compound, space group, method, permittivity at 633 nm (ε1), permittivity at 633 nm (ε2)
hexagonal Ni3GaB, "P63/mmc, hexagonal", r²SCAN, -1.5, 12
tetragonal MoCo2Zn, "P4/mmm, tetragonal", r²SCAN, 4.7, 30
monoclinic TiTaS4, "C2/m, monoclinic", r²SCAN+rVV10, 4.1, 11
Ti2V5Mo4, C2/m, r²SCAN, -3.5, 28